Simulation summary

1. FePdGeSi [P21]: PET-OMat-S (machine-learned potential) lowest zone-center optical phonon frequency (negative if imaginary) 88.80 1/cm